Simulation summary

When Hf₃GeO₈ in Cmmm (pressurized to 12 GPa) is calculated with r2SCAN meta-GGA, the first-shell O bond distance (max.) is 2.513 Å and the volumetric strain is -4.084 %.
We ran DFT (PBE) on Nd₂Cu₉Mn₃P₇ in Pm and found that its lattice parameter a is 9.562 Å, its cell parameter along the b axis is 3.843 Å, its lattice constant c is 9.571 Å and its lattice parameter β (conventional cell) is 119.9 deg.
When Ba₂MnMoO₆ in I4/mmm is calculated with RPBE (remark: not the ground state), the enthalpy of formation is -2.20 eV atom⁻¹.
We ran HSE06@PBE on an isolated sheet of GaTe (+3% in-plane biaxial strain) and found that its ionization potential is 5.55 eV.
When LaZnSb2 in P4/nmm is calculated with MACE-MPA-0 (machine-learned potential) (remark: doubtful: it relaxed to a cell whose proportions differ from the given one's by over 8%), the average volume per atom is 26.8 A^3/atom.
When SrPd₂As₂ in I4/mmm (pressurized to 8 GPa) is calculated with DFT-LDA, the electronic density of states near the Fermi level (within about 0.2 eV) is 0.343 states/eV per atom.
We ran GFN1-xTB (tight binding) on PdNi3Si4 in Pm (remark: doubtful: it relaxed to a cell whose proportions differ from the given one's by over 8%) and found that its modulus of rigidity (Hill average) is 28.89 GPa and its isotropic Young's modulus in the Voigt–Reuss–Hill (VRH) scheme is 79.18 GPa.
When B1 AlSb is calculated with DFT (PBEsol), the enthalpy of formation is 0.02 eV atom⁻¹. Experiment gives AlSb (F-43m) a formation enthalpy of -50.2 kJ/mol.
We ran SevenNet-0 (machine-learned potential) on TiGe₂O₆ in C222 (remark: without LO-TO splitting) and found that its highest optical phonon frequency at Γ is 974 cm⁻¹.
We ran MACE-MPA-0+D3(BJ) (machine-learned potential) on ScNbO₄ in P-4m2 (remark: without LO-TO splitting) and found that its highest optical phonon frequency at Γ is 632 cm⁻¹.
When ordered Cd₃As₁.₅Sb₀.₅ in R-3m is calculated with DFT (PBE), the electronic density of states near the Fermi level (within about 0.2 eV) is 0.249 states/eV per atom.
When ZrSnSe₄ in I-4 is calculated with DFT (PBEsol), the enthalpy of formation is -0.58 eV atom⁻¹.
When ordered W₀.₂₅Mo₀.₇₅ in Cmmm is calculated with PET-OMAD-S (machine-learned potential), the lowest optical phonon frequency at Γ (imaginary shown as negative) is 102.5 cm⁻¹.
When Sn₂GeSiO₈ in Cmmm is calculated with DFT (PBEsol), the vt (polycrystal) is 4.327 km s⁻¹ and the Debye temperature from elastic wave velocities is 658.5 K.
We ran DFT (PBEsol) on MgCdZnO₃ in Cm (uniaxial strain ε = +3% along [001]) and found that its lattice parameter a is 11.04 Å, its cell parameter along the b axis is 3.281 Å, its lattice constant c is 4.864 Å, its density ρ is 5.246 g/cm³, its average nearest-neighbor distance is 2.008 Å and its shortest O nearest-neighbour distance is 1.964 Å.
We ran PET-OMat-S+D3(BJ) (machine-learned potential) on HgFeAl4Se8 in F-43m (+0.75% biaxial strain in the (001) plane) and found that its energy relative to the unstrained structure is 0.559 meV/atom and its average in-plane normal stress (+ tensile, − compressive) is 0.505 GPa.